crystal & case & method & remark & shortest bond from adsorbate H to surface Ru [Å] \\
\hline
atomic H adsorbed on Ru(0001) precovered with 1.3 PhEt per nm² & 1.59 nm² cell, PhEt: ethylbenzene & rev-vdW-DF2 & - & 1.90 \\
H$_{2}$ on clean RuAl(110) & molecular adsorbate, areal density 1.00 nm⁻² & RPBE & partly dissociated, with a bond stretched by over 18% & 1.72 \\